Calculated properties

CrMo2O8 (P-3m1, trigonal) was studied in DFT (LDA) (remark: doubtful: it includes the strain energy of another functional's geometry), where its formation enthalpy equals -2.16 eV atom⁻¹.
Within DFT-PBEsol, Co2La6Pt (P-31m, trigonal) (with the lattice vectors of La6Co2Ni) is found to have a N(E) within ~0.2 eV of EF of 1.076 states/eV per atom, a Hill shear modulus of 10.47 GPa, an isotropic Young's modulus in the Voigt–Reuss–Hill (VRH) scheme of 27.91 GPa, an elastic stiffness coefficient c11 of 49.36 GPa, an elastic stiffness coefficient c12 of 20.52 GPa and an elastic stiffness coefficient c13 of 17.20 GPa.
Within DFT-PBEsol, CaIrLaPt (Amm2, orthorhombic) is found to have a volume of 22.7 Å³ per atom.
Cu2SrSnSe4 (I-42m) (at 2 GPa) was studied in DFT-r2SCAN, where its cell parameter a equals 6.761 Å, its c-axis length equals 8.353 Å, its mass density equals 5.648 g/cm3, its average distance from each atom to its closest neighbor equals 2.572 Å, its shortest Se–X distance (X in the first shell) equals 2.491 Å and its distance from selenium to the furthest atom in its first coordination sphere equals 2.523 Å.
Within DFT-r2SCAN, As2CdCoMgO8 (P1, triclinic) (+1.6% equibiaxial strain in (001), other strain components zero) is found to have a net magnetic moment μ of 0.23 μ_B/atom.
Within B3PW91, Mg2PbSe2Te (Immm, orthorhombic) (ε = +2.25% along [001], all other strain components zero) is found to have a theoretical band gap of 1.44 eV.
Within PET-OMAD-S (machine-learned potential), AgN4NaTa2 (P1, triclinic) is found to have a polycrystalline transverse sound velocity of 2.052 km s⁻¹ and a Debye temperature (elastic) of 279.7 K.
Within HISS, cubic perovskite AlBiO3 is found to have a theoretical band gap of 3.49 eV.
Within DFT-PBEsol, Co3IrNi2Ru2 (Pmmm, orthorhombic) is found to have a cell parameter a of 3.575 Å, a lattice parameter b of 3.604 Å, a c-axis length of 7.214 Å, a mass density of 12.30 g/cm3, an average distance from each atom to its closest neighbor of 2.512 Å and a shortest Ni–X distance (X in the first shell) of 2.496 Å.
CaCoSb2 (P4/nmm) (at 4 GPa) was studied in DFT (LDA), where its volume equals 20.3 Å³ per atom.
beta-lead(II) oxide (under uniaxial strain of -1% in the [010] direction) was studied in DFT (LDA), where its theoretical band gap equals 1.97 eV. When unstrained PbO (massicot, Pbcm) is measured, the band gap is 2.8 eV.
Mn2NiS4 (C2/m, monoclinic) was studied in DFT-PBEsol (remark: not the ground state), where its formation enthalpy equals -0.63 eV atom⁻¹.